Calculations on Ta5V3Mo4Os4 (space group P-43m) with SevenNet-l3i5 (machine-learned potential) yield a formation energy of -0.38 eV/atom.
With optPBE-vdW, we obtain for the neutral O interstitial in W2TaTi2N5 (space group P3m1) (40-site supercell) a density of states within about 0.4 eV of the Fermi level of 0.401 states/eV per atom.
Calculations on a neutral Ta interstitial in Ti3Ta4NbC4 (space group P3m1) (48-atom cell) with DFT (r2SCAN) yield a largest shift of a host atom of 0.248 Å.
With DFT (r2SCAN), we obtain for SnNiAuIn (010) (space group C2/m) (t_film = 6.2 Å) a work function of 4.47 eV.